LAK ΔSCF on r²SCAN geometries run on amorphous InGaZnO4 with a low mass density of 5.24 g cm⁻³, O atom (of a hydroxyl; neighbours In at 2.22 Å (which has 5 O), In at 2.25 Å (6 O), In at 2.30 Å (5 O); H at 0.969 Å; 0.97 Å from the defect) at interstitial H (charge +1; as a hydroxyl; nearest metals In at 2.6 Å, In at 2.7 Å, In at 2.7 Å, Zn at 2.7 Å and Zn at 3.6 Å) (remark: a learned potential made the glass; without the cell's charged background, about 0.2 eV higher per unit of positive charge) finished: core-level O 1s binding-energy shift (relative to its element's mean in the defect-free film) = 1.96 eV